| crystal | case | functional | remark | result |
|---|---|---|---|---|
| NH2 adsorbed on Mo(110) with an O precoverage of 8.0 nm⁻² | surface cell area 1.12 nm² | RPBE//rev-vdW-DF2 | the same calculation in rev-vdW-DF2 missed its lab check on clean surfaces | formation energy ΔEf with respect to gaseous NH3 and H2 -0.39 eV; adsorption energy difference from the bare surface (positive if weaker) 0.34 eV |
| a-InGaZnO4:F_i | fluoride site in the -1 state, F bound to 2 In (2.10, 2.23 Å), EF at the CB edge, ref. ½F2 | HSE | a learned potential made the glass; not checked against measurements; one site in one model | formation energy at charge -1 -3.13 eV |
| adsorbed SiICH3 on the Si-terminated (011) facet of PtSi (axes chosen so that b < a < c) | - | r2SCAN+rVV10//rev-vdW-DF2 | the same calculation in rev-vdW-DF2 missed its lab check | E_f (vs. CH4(g), SiH4(g), HI(g), H2(g)) -1.56 eV |
| Zn(hfac) adsorbed on Ir(111) | hfac: hexafluoroacetylacetonate | optB88-vdW//rev-vdW-DF2 | the same calculation in rev-vdW-DF2 missed its lab check | formation energy E_f with respect to solid zinc and gaseous H2O, CH4, HF and H2 7.27 eV |
| CH adsorbed on Rh(111) with an Zn precoverage of 15.9 nm⁻² | surface cell area 1.01 nm² | RPBE//rev-vdW-DF2 | the same calculation in rev-vdW-DF2 missed its lab check on clean surfaces | formation energy ΔEf with respect to gaseous CH4 and H2 3.32 eV; adsorption energy difference from the bare surface (positive if weaker) 2.30 eV |
| SiH3SiH2/Cu(111) adsorption system | - | rev-vdW-DF2 | this method missed its lab check | formation energy ΔEf with respect to gaseous SiH4 and H2 -0.81 eV |
| O vacancy in the near-interface region of SiO2 on strained Si0.5Ge0.5(001) (matched to Si) | SiO2 (amorphous), 2.7 Å in from interface 1, site with silicon coordination 2, μe at the Si0.5Ge0.5 valence band top, energy referred to O2 molecules | HSE | one site in one model; not checked against measurements | formation energy of the defect with charge q = +1 8.59 eV; formation energy of the defect with charge q = 0 5.45 eV |
| Mo(PF3)3 adsorbate on Mo3Si(110), Si-terminated | - | RPBE//rev-vdW-DF2 | the same calculation in rev-vdW-DF2 missed its lab check | formation energy relative to Mo(s), HF(g), PH3(g) and H2(g) -4.51 eV |
| an O vacancy near the interface of SiO2 on Si(001) under 1.5% biaxial tension | 2.7 Å into the amorphous SiO2 from interface 1, at a site bonded to 2 Si, Fermi level at the VBM of Si, against O2 molecules | HSE | one site in one model; not converged with the cell's size; not checked against measurements | formation energy of the defect with charge q = +2 8.73 eV |
| Al(CH3CH(CH2)CH3)2Cp adsorbed on the Al/Ni-terminated NiAl(110) surface | - | optB88-vdW//rev-vdW-DF2 | the same calculation in rev-vdW-DF2 missed its lab check; some starts fell apart, so it may be short-lived | energy of formation from gaseous Al(CH3CH(CH2)CH3)2Cp -1.21 eV; ΔEf (vs. Al(s), CH4(g), H2(g)) 9.45 eV |
| interstitial H near the Si0.5Ge0.5/Si(001) heterointerface, Si0.5Ge0.5 coherent with the Si substrate | 1.4 Å into the Si from interface 1, bonded to 2 Si at charge +1, bonded to 1 Si at charge -1, Fermi level at the VBM of Si0.5Ge0.5, against H2 molecules | HISS | one site in one model; not checked against measurements | formation energy of the defect with charge q = +1 1.21 eV; formation energy of the defect with charge q = 0 1.90 eV; formation energy of the defect with charge q = -1 2.10 eV |
| O interstitial in amorphous In-Ga-Zn-O (In:Ga:Zn = 2:3:1) | peroxide configuration when the defect charge is 0, one O coordinated to In at 2.16 and 2.26 Å, the other to In at 2.16 and 2.24 Å, Fermi energy at the conduction band edge, relative to ½O2 | HSE | a learned potential made the glass; not checked against measurements, and a related check on crystals missed; a single hole may be bound too weakly; one site in one model | formation energy at charge -1 -0.16 eV |
| CH3CH(CH3)NC(CH2)NCH(CH3)CH3 adsorbate on NiSi2(111), Si-terminated | - | rev-vdW-DF2 | this method missed its lab check | energy of formation from CH4(g), NH3(g) and H2(g) 5.71 eV |
| O interstitial in amorphous In-Ga-Zn-O (In:Ga:Zn = 1:1:2) | site forming a peroxide in charge state 0, one O bonded to Ga (1.96 Å) and Zn (2.06 Å), the other to Ga (1.88 Å) and Zn (1.93 Å), Fermi level at the CBM, relative to ½O2 | r²SCAN | a learned potential made the glass; not checked against measurements, and a related check on crystals missed; one site in one model; the holes would rather be in the valence band | formation energy at charge 0 0.91 eV |
| F on O's site in amorphous In-Ga-Zn oxide (In:Ga:Zn = 1:1:4) | at an O site originally bonded to Zn at 1.94 Å, Zn at 1.99 Å, Zn at 2.01 Å, Zn at 2.02 Å, Fermi level at the conduction band minimum, against ½F2 and ½O2 | HSE | a learned potential made the glass; not checked against measurements; one site in one model; may include the glass's own relaxation; in a larger cell the conduction band may take its electrons | formation energy at charge -1 0.73 eV |
| CHC(O)CHCO/Ru(10-11) adsorption system | - | RPBE//rev-vdW-DF2 | the same calculation in rev-vdW-DF2 missed its lab check | energy of formation from CH4(g), H2O(g) and H2(g) 5.95 eV |
| one F atom replacing one O atom in amorphous Ga-Zn oxide (Ga:Zn atomic ratio 1:5) | O position with first-shell Ga at 1.82, 1.84 Å and Zn at 1.98 Å in the undefected host, EF at the CB minimum, (1/2)F2 and (1/2)O2 as energy references | HSE06 (relaxed in HSE06) | a learned potential made the glass; not checked against measurements; one site in one model | formation energy at charge +1 -0.21 eV |
| missing N atom near the SiO2-on-Si3N4 interface | 6.2 Å into the a-Si3N4 layer from interface 2, bonded to 3 Si, EF at EV(a-Si3N4), reference: N2 molecules | HSE | one site in one model; includes a wider rearrangement of the stack; not converged with the cell's size; not checked against measurements | formation energy of the defect with charge q = +3 0.98 eV |
| interstitial H near the interface of amorphous Hf0.5Zr0.5O2 on amorphous SiO2 | 1.3 Å into the amorphous SiO2 from interface 1, bonded to 1 O at charge +1, bonded to 1 Si at charge -1, Fermi level at the VBM of amorphous Hf0.5Zr0.5O2, against H2 molecules | HISS | one site in one model; not checked against measurements | formation energy of the defect with charge q = +1 -3.92 eV |
| CHNH2 adsorbate on Al3Ta(110), Al-terminated | - | r2SCAN+rVV10//rev-vdW-DF2 | the same calculation in rev-vdW-DF2 missed its lab check | energy of formation from CH4(g), NH3(g) and H2(g) 1.46 eV |
| a-In2O3:Cl_i | at a site where it rests at charge -1 as a chloride ion, with Cl bonded to In at 2.67 Å, In at 2.72 Å, In at 2.89 Å, In at 2.96 Å, Fermi level at the conduction band minimum, against ½Cl2 | HISS | a learned potential made the glass; not checked against measurements; one site in one model | formation energy at charge -1 -0.09 eV |
| CCHCHCO/W(110) adsorption system | - | RPBE//rev-vdW-DF2 | the same calculation in rev-vdW-DF2 missed its lab check | energy of formation from CH4(g), H2O(g) and H2(g) 3.99 eV |
| F interstitial in amorphous In-Ga-Zn-O (In:Ga:Zn = 2:1:1) | at a site where it rests at charge -1 as a fluoride ion, with F bonded to Ga at 2.10 Å, In at 2.22 Å, Zn at 2.26 Å, Fermi level at the conduction band minimum, against ½F2 | DD-PBE0 | a learned potential made the glass; not checked against measurements; one site in one model | formation energy at charge -1 -3.60 eV |
| CH3NH adsorbed on the N/Ti-terminated TiN(100) surface | - | r2SCAN+rVV10//rev-vdW-DF2 | the same calculation in rev-vdW-DF2 missed its lab check | energy of formation from CH4(g), NH3(g) and H2(g) 0.50 eV |
| atomic O adsorbed on Ru/Si-terminated CsCl-type RuSi(110) | - | r2SCAN+rVV10//rev-vdW-DF2 | the same calculation in rev-vdW-DF2 missed its lab check | formation energy ΔEf with respect to gaseous H2O and H2 -0.30 eV |
| N vacancy near the interface of Si3N4 deposited on the polar faces of Al0.25Ga0.75N | 5.3 Å from the N-face Al0.25Ga0.75N (000-1) interface (interface 2) into the amorphous Si3N4, bonded to 3 Si, EF at the Al0.25Ga0.75N VBM, N2-molecule reservoir | HSE | one site in one model; includes a wider rearrangement of the stack; not checked against measurements | formation energy of the defect with charge q = +2 -3.43 eV; formation energy of the defect with charge q = +1 -1.61 eV |
| Ru(acac)2(CO) adsorbed on Al-terminated RuAl(100) | acac: acetylacetonate | RPBE//rev-vdW-DF2 | the same calculation in rev-vdW-DF2 missed its lab check; some starts fell apart, so it may be short-lived | formation energy relative to Ru(s), CH4(g), H2O(g) and H2(g) 11.56 eV |
| one F atom replacing one O atom in amorphous In-Ga oxide (In:Ga atomic ratio 3:1) | Fermi level at the conduction band edge, reference states ½F2 and ½O2, oxygen site with original nearest neighbors Ga (1.91 Å) and In (2.20, 2.21, 2.33 Å) | HSE06 (relaxed in HSE06) | a learned potential made the glass; not checked against measurements; one site in one model | formation energy at charge +1 -0.79 eV; formation energy at charge -1 0.62 eV |
| SiH2Cl adsorbed on the Ni/Si-terminated NiSi(111) surface | - | RPBE//rev-vdW-DF2 | the same calculation in rev-vdW-DF2 missed its lab check | energy of formation from SiH4(g), HCl(g) and H2(g) -1.18 eV |
| adsorbed C2H5 on the aluminum-terminated (001) surface of θ-phase CuAl2 precovered by 10.9 oxygen atoms per square nanometer | surface cell area 1.46 nm² | rev-vdW-DF2 | this method missed its lab check on clean surfaces; the surface itself rearranges; an adsorbed state may be short-lived; the layer has a lower arrangement that the search missed; may include a further rebuilding of the surface | formation energy ΔEf with respect to gaseous CH4 and H2 0.46 eV; adsorption energy difference from the bare surface (positive if weaker) -0.40 eV |
| one absorbed water molecule (undissociated or split into a hydroxyl pair) in an amorphous oxide with cation ratio In:Ga:Zn = 3:2:1 | at a site beside a void where it rests at charge 0 as two hydroxyls, with O bonded to Ga at 1.92 Å, In at 2.19 Å, In at 2.40 Å, and O bonded to In at 2.07 Å, In at 2.13 Å, Fermi level at the conduction band minimum, against water vapour | r²SCAN | a learned potential made the glass; not checked against measurements, and a related check on crystals missed; without dispersion; one site in one model | formation energy at charge 0 -1.51 eV |
| N vacancy near the interface of Si3N4 deposited on the polar faces of GaN | 5.5 Å from the Ga-face GaN (0001) interface (interface 1) into the amorphous Si3N4, bonded to 3 Si, EF at the GaN VBM, N2-molecule reservoir | HISS | one site in one model; the defect moves or rebonds away from this site; not checked against measurements | formation energy of the defect with charge q = 0 3.21 eV |